First-principles data

HSE06 hybrid DFT gives ScFe (space group Pm-3m) a V/N of 17.9 Å3/atom.
MACE-MPA-0 (machine-learned potential) predicts that Ti2TaAl5 (space group Pmm2) has a min. optical phonon freq. at Γ (imag. as negative) of 124.0 cm-1.
DFT-LDA predicts that MgZnGeSiP4 (space group I-4) has a harmonic mean of the directional hole effective masses of 0.328 m₀.
PET-OMAD-S (machine-learned potential) gives trigonal GaAl3AsSb3 (space group P3m1) (-1.2% axial strain in the [0001] direction) a min. optical phonon freq. at Γ (imag. as negative) of 41.20 cm-1.
BEEF-vdW predicts that trigonal ordered Mg0.5Cd0.5S (space group P3m1) (-1% axial strain in the [1-100] direction) has a strain-induced change in total energy of 0.446 meV/atom and a uniaxial stress (tension positive) of -0.500 GPa.
DFT (PBEsol) predicts that rhombohedral CaZn3SeTe3 (space group R3m) (under biaxial strain of +1.6% in the (0001) plane) has a strain-induced change in total energy of 3.742 meV/atom and an average in-plane stress (tensile positive) of 1.242 GPa.
SevenNet-0 (machine-learned potential) gives orthorhombic ZnPt2In (space group Pmm2) a formation energy per atom of -0.45 eV atom⁻¹.
DFT (PBEsol) gives triclinic TlGaCl3F3 (space group P1) a V/N of 19.0 Å3/atom.
DFT-LDA gives orthorhombic Mg5S3SeTe (space group Imm2) (shear strain of +2.25% between the [100] and [010] directions) a strain-induced change in total energy of 0.446 meV/atom and a τ of 0.254 GPa.
DFT (PBEsol) gives orthorhombic Pb2MnO3 (space group Immm) (remark: not the ground state; without LO-TO splitting) an ω_max(Γ) of 504 cm-1.
r2SCAN meta-GGA gives K2Mg2Si2O7 (space group P-31m) a formation energy per atom of -2.82 eV atom⁻¹.
PET-MAD-S 1.6 (machine-learned potential) predicts that cubic CdPtSn (space group F-43m) has a v_L (polycrystal) of 3.378 km/s, a polycrystalline shear wave velocity of 1.341 km/s and a Debye temperature from elastic wave velocities of 162.1 K.
DFT (PBEsol) predicts that Al2GaN2As (space group P3m1) (remark: without LO-TO splitting) has an ω_max(Γ) of 621 cm-1.
DFT (PBEsol) gives cubic Pd3Ag (space group Pm-3m) (under biaxial strain of -0.75% in the (001) plane) a V/N of 14.9 Å3/atom.
HSE06 hybrid DFT gives monoclinic Pt2CuAl5 (space group Pm) (remark: doubtful: it includes the strain energy of another functional's geometry) a formation energy per atom of -0.61 eV atom⁻¹.
HSE06 hybrid DFT predicts that BaMgCd (space group P-6m2) has a calculated bandgap of 0.00 eV.